According to r2SCAN, an In dangling bond (backed by two P and one O) with Ge in place of the In near the interface of Al2O3 on In-terminated InP(001) (0.4 Å inside InP from interface 1, the cation-terminated top InP (001) surface capped by Al2O3) (remark: one site in one model; shallow levels aren't counted) has a stable charge across the gap of InP of 0.00 e.